Computed values

r2SCAN run on ordered In0.5Ga0.5P0.5Sb0.5 [P-4m2], Si on the Sb site (next to 4 Ga), 1 in every 8 substituted finished: lattice parameter a = 4.195 angstrom, lattice constant c = 12.14 angstrom, mean distance between the dopant and its 4 nearest neighbours = 2.408 angstrom, volume change per atom = -1.855 %
TM run on TiSn4S2Se8 [P3m1] finished: calculated width of the largest electronic gap close to EF = 0.211 eV, calculated HOMO-LUMO gap = 0.211 eV
PBEsol run on rubidium uranate [I4/mmm], (100)-oriented surface, slab thickness = 8.7 Å finished: VBM depth below vacuum = 3.67 eV
HSE06 run on RuWO5 [Pmma], (100)-oriented surface, slab thickness = 3.8 Å (remark: doubtful) finished: density of states N(E) averaged over approximately EF ± 0.2 eV = 0.329 states/eV per atom
PBEsol run on KAcCl4 [P4/mmm] finished: ΔHf = -2.39 eV/atom
r2SCAN run on Ti2Pt3 [Cmcm], (010)-oriented surface, slab thickness = 7.1 Å finished: surface energy σ = 1.61 J m-2
HISS run on Ag6Cu [R-3m], (11-20)-oriented surface, slab thickness = 5.7 Å finished: calculated band-gap energy = 0.00 eV
LAK run on chromium disulfide [R3m], sheet, thickness of 4 layers finished: CBM effective mass = 0.86 m₀
OFR2 run on arsenic monosulfide [C2/m], neutral F interstitial, supercell of 36 atoms, under arsenic-rich conditions (remark: doubtful: it includes the strain energy of another functional's geometry) finished: E_form = -2.38 eV
HSE06 run on potassium permanganate, (001) film, approximately 11 Å thick, with S on the outermost O sites finished: calculated minimum direct energy gap = 1.529 eV
PBEsol+SOC run on Pd3Cu [P6_3/mmc], (0001)-oriented surface, slab thickness = 4.4 Å (remark: doubtful) finished: density of states N(E) averaged over approximately EF ± 0.2 eV = 1.424 states/eV per atom
r2SCAN run on Ga2AlBAs4 [Cm], (010)-oriented surface, slab thickness = 3.8 Å finished: surface energy σ = 0.54 J m-2
EAM (force field) run on Co2Cu3AgAl4 [Amm2] finished: G_Hill = 36.50 GPa, VRH Young's modulus = 98.31 GPa, frequency of the highest optical mode at Γ in the computed cell = 298.0 cm^-1, ΔH_mix relative to CoCu2Al2 (I4/mmm) and CoAg2Al2 (I4/mmm) = 6.585 meV/atom, ν (Hill average) = 0.347, polycrystalline longitudinal elastic wave velocity vl = 5.051 km/s
HSE06 run on Mg5Ag4Cu [P4/mmm], (101) surface, 12.6 Å film finished: WF = 3.69 eV
optB86b-vdW run on Ga2AlPAs2 [C2], Ge on the Ga site (next to 3 As and 1 P), 1 in every 12 substituted (remark: doubtful: it includes the strain energy of another functional's geometry) finished: substitutional energy = 1.32 eV
r2SCAN run on Y3Au3Ag3In2Ga [Imm2] finished: bulk modulus K = 94 GPa
HSE06+D3(BJ) run on TaSe2 [P-6m2], O substituting for Se (site 3 of 4), 3.12% O (remark: doubtful: the cells may differ in a second way, such as a distortion that only some of them made, so their differences needn't come from the stated change) finished: density of states N(E) averaged over approximately EF ± 0.4 eV = 0.484 states/eV per atom
r2SCAN run on KTl2Br3 [Immm], (010)-oriented surface, slab thickness = 16.4 Å finished: surface energy σ = 0.11 J m-2
r2SCAN+D3(BJ) run on Te4AsP3S2 [Cm] finished: hole conductivity effective mass (directional harmonic mean) = 0.438 m₀, frequency of the highest optical mode at Γ in the computed cell = 494.4 cm^-1
SG4 run on ZnSnSiO5 [C2/c] finished: CBM effective mass = 0.33 m₀
PET-MAD-S 1.6 (machine-learned potential) run on PdAg3 [P6_3/mmc], neutral Pd vacancy, supercell of 24 atoms, under palladium-rich conditions finished: E_form = 1.03 eV
LDA run on cobalt phosphoselenide [Pca2_1], (010)-oriented surface, slab thickness = 11.1 Å finished: CBM depth below vacuum = 5.00 eV
vdW-DF run on D019 Ti3Sn, In on the Sn site, 1 in every 6 substituted finished: density of states N(E) averaged over approximately EF ± 0.4 eV = 1.243 states/eV per atom
HISS run on CsCu3O2 [P-3m1], Mn on the Cu site, 1 in every 18 substituted finished: calculated width of the largest electronic gap close to EF = 1.912 eV, calculated HOMO-LUMO gap = 1.912 eV, net spin magnetic moment per cell = 4 μ_B, largest atomic spin magnetic moment = 3.656 μ_B
PET-MAD-S 1.6 (machine-learned potential) run on Sr2Cu3O5 [Cmmm], Li on the Cu site (site 1 of 2), 1 in every 12 substituted finished: substitutional energy = -2.10 eV
PBEsol run on Y3Sc3C2 [C2] (remark: doubtful: it relaxed to a cell whose proportions differ from the given one's by over 8%) finished: ΔHf = -0.24 eV/atom
r2SCAN run on KLaZr2O6 [C2/m] finished: lattice parameter a = 11.88 angstrom, lattice parameter b = 5.753 angstrom, lattice constant c = 6.049 angstrom, mass density = 3.988 g/cc, average nearest-neighbour interatomic distance = 2.108 angstrom, angle β between the conventional lattice vectors a and c = 113.2 degrees
r2SCAN run on ordered Ga0.25Al0.75P0.25As0.75 [Pmm2] finished: lattice parameter a = 3.976 angstrom, lattice parameter b = 7.954 angstrom, lattice constant c = 5.622 angstrom
r2SCAN run on AgHg2BSe4 [I-4], (100)-oriented surface, slab thickness = 11.5 Å finished: average nearest-neighbour interatomic distance = 2.252 angstrom, geometric slab thickness excluding atomic radii = 11.97 angstrom, separation of the closest pair of atoms = 1.959 angstrom
optB88-vdW run on LiLuC2O6 [R-3], Pb substituting for Lu, 1 in 4 finished: net spin magnetic moment per cell = 0.992 μ_B, largest atomic spin magnetic moment = 0.189 μ_B
CAM-B3LYP run on ordered Mg0.25Cd0.75S [P-4m2] finished: calculated width of the largest electronic gap close to EF = 5.275 eV, calculated HOMO-LUMO gap = 5.275 eV
BEEF-vdW run on Hf4NbZn5 [P4/mmm], (101)-oriented surface, slab thickness = 13.0 Å finished: density of states N(E) averaged over approximately EF ± 0.2 eV = 0.783 states/eV per atom